Q: What does DFT (PBEsol) give for KBiSTe in R3m?
A: The static dielectric constant is 31.5.